First-principles data

| Crystal | Symmetry | Theory | Result |
|---|---|---|---|
| Ti<sub>4</sub>GeSbN<sub>2</sub> | P-6m2, No. 187 | r2SCAN meta-GGA | ε<sub>2</sub>^inter(3 eV) 11; ε<sub>2</sub>^inter(5 eV) 9.7 |
| Re<sub>2</sub>La<sub>3</sub>O<sub>9</sub> | P-1, No. 2 | r2SCAN meta-GGA | elastic stiffness constant C<sub>44</sub> 61.3 GPa; elastic stiffness constant C<sub>55</sub> 67.9 GPa; elastic stiffness constant C<sub>66</sub> 64.5 GPa; elastic stiffness constant C<sub>14</sub> -9.4 GPa; elastic stiffness constant C<sub>15</sub> -1.4 GPa; elastic stiffness constant C<sub>16</sub> 1.4 GPa |
| Al<sub>2</sub>Fr<sub>2</sub>Sb<sub>2</sub>O<sub>7</sub> | P-3m1, No. 164 | r2SCAN meta-GGA | number of electrons in occupied 3p states per Al atom 0.7; VBM-referenced center of mass of the occupied Al 3p partial DOS -3.08 eV; number of electrons in occupied 5s states per Sb atom 1.4; VBM-referenced center of mass of the occupied Sb 5s partial DOS -5.56 eV; number of electrons in occupied 5p states per Sb atom 1.6; VBM-referenced center of mass of the occupied Sb 5p partial DOS -2.72 eV |
| SnV<sub>2</sub>Ta | P4/mmm, No. 123 | r2SCAN meta-GGA | shear modulus G 80.4 GPa; Young's modulus (Y) 199 GPa; lateral contraction ratio ν 0.24; calculated density 9.90 g/cm³; B 127 GPa; elastic anisotropy index Aᵁ 0.23 |
| AgIrScY | F-43m, No. 216 | r2SCAN meta-GGA | average Bader volume of Y 14.3 Å^3; average Bader volume of Sc 11.4 Å^3; average Bader volume of Ir 30.5 Å^3; average Bader volume of Ag 23.0 Å^3 |
| CuCrHfS4 | Cm | r²SCAN shifted to the HSE06 gap | 589 nm refractive index for polarization 46° off the c-axis 3.36; refractive index at 589 nm for light polarized at 37° to a 3.94; refractive index for 589 nm light polarised parallel to the b-axis 4.14 |
| SnFeV<sub>6</sub> | Pm-3, No. 200 | r2SCAN meta-GGA | V<sub>zz</sub>(Sn) 1.22 ×10²¹ V/m²; η of the EFG at Sn 0.89 |
| TaRh<sub>2</sub>Si | I4/mmm, No. 139 | r2SCAN meta-GGA | real part of the dielectric function at 633 nm 8.0; imaginary part of the dielectric constant at a wavelength of 633 nm 23 |
| Zr2Ta | C2/m | r2SCAN meta-GGA | bandwidth of hyperbolic dispersion 0.00 eV; absorptive part ε<sub>2</sub> of the interband dielectric function averaged from 800 to 2500 nm 58 |
| NiMgBaH<sub>4</sub> | P2<sub>1</sub>3, No. 198 | r2SCAN meta-GGA | dE_g/dP 10.7 meV/GPa; calculated volumetric deformation potential of the energy gap -0.54 eV; calculated direct-gap volume deformation potential a<sub>V</sub> -0.90 eV; B 50.4 GPa |
| Ti<sub>2</sub>Te<sub>2</sub>O<sub>5</sub>F<sub>5</sub> | P2<sub>1</sub>/m, No. 11 | r²SCAN+U+rVV10 | ΔE<sub>hull</sub> 50 meV/atom; calculated density 4.46 g/cm³; formation energy with SOC -2.534 eV atom⁻¹ |
| gamma-TeO2 | P212121 | r2SCAN meta-GGA | electron effective mass 0.72 m_0 |
| BiCaRbCl<sub>6</sub> | P-31c, No. 163 | r²SCAN+rVV10 | magnitude of C<sub>Q</sub>(Ca) 0.268 MHz; highest NQR transition frequency for Ca 0.057 MHz; V<sub>zz</sub>(Bi) 0.97 ×10²¹ V/m²; η of the EFG at Bi 0.00; magnitude of C<sub>Q</sub>(Bi) 9.90 MHz; highest NQR transition frequency for Bi 1.65 MHz |
| CaLa2Ru6P6 | Immm | r2SCAN meta-GGA | absorptive part ε<sub>2</sub> of the interband dielectric function averaged from 800 to 2500 nm 18 |
| In<sub>4</sub>IBrCl<sub>2</sub> | P2/m, No. 10 | r²SCAN+rVV10 | first-neighbor distance r(In–Cl) 2.96 Å; first-neighbor distance r(In–Br) 3.07 Å; first-neighbor distance r(In–I) 3.22 Å |
| InCa<sub>2</sub>N | Cmcm, No. 63 | r2SCAN meta-GGA | real part of the dielectric function at 633 nm 6.7; imaginary part of the dielectric constant at a wavelength of 633 nm 10 |
| GaCu<sub>2</sub>Y<sub>3</sub> | P-3m1, No. 164 | r2SCAN meta-GGA | elastic stiffness constant C<sub>11</sub> 122 GPa; elastic stiffness constant C<sub>12</sub> 52.6 GPa; elastic stiffness constant C<sub>13</sub> 45.3 GPa; elastic stiffness constant C<sub>33</sub> 130 GPa; elastic stiffness constant C<sub>44</sub> 35.3 GPa; elastic stiffness constant C<sub>14</sub> -5.9 GPa |
| KAgN<sub>2</sub>O<sub>6</sub> | P2<sub>1</sub>/c, No. 14 | r²SCAN shifted to the HSE06 gap | 589 nm refractive index for polarization 30° off the c-axis 1.55; refractive index for 589 nm light polarised parallel to the b-axis 1.78; refractive index at 589 nm for light polarized at 37° to a 1.79 |
| Ga<sub>4</sub>Ir<sub>2</sub>Ru | I4/mmm, No. 139 | r2SCAN meta-GGA | ε<sub>2</sub>^inter(0.5 eV) 59; ε<sub>2</sub>^inter(0.75 eV) 45; ε<sub>2</sub>^inter(1 eV) 42; ε<sub>2</sub>^inter(1.25 eV) 25; ε<sub>2</sub>^inter(1.5 eV) 14; ε<sub>2</sub>^inter(2 eV) 29 |
| C<sub>6</sub>H<sub>9</sub>IO<sub>4</sub> | P2<sub>1</sub>2<sub>1</sub>2<sub>1</sub>, No. 19 | r²SCAN+rVV10 | average Bader volume of C 6.5 Å^3; average Bader volume of H 5.1 Å^3; average Bader volume of O 14.2 Å^3; average Bader volume of I 42.7 Å^3 |
| Zn<sub>2</sub>Cu<sub>2</sub>Sc | P2<sub>1</sub>/m, No. 11 | r2SCAN meta-GGA | Sc 3d projected DOS at the Fermi level (states/eV per Sc atom) 0.73; Cu 3d projected DOS at the Fermi level (states/eV per Cu atom) 0.065; Zn 3d projected DOS at the Fermi level (states/eV per Zn atom) 0.006 |
| C10H12La2O16 | P21/c | r2SCAN meta-GGA | r2SCAN band gap before spin-orbit correction 4.19 eV |
| Pu<sub>3</sub>Ba<sub>4</sub>NaO<sub>12</sub> | C2/m, No. 12 | r2SCAN meta-GGA | E(VB) − E(VB−1) in the spin channel of the valence-band maximum 0.13 eV |
| RuCrY<sub>2</sub>O<sub>7</sub> | Imma, No. 74 | r²SCAN+U | average QTAIM charge of Y 2.26 e; average QTAIM charge of Cr 1.94 e; average QTAIM charge of Ru 2.13 e; average QTAIM charge of O -1.23 e |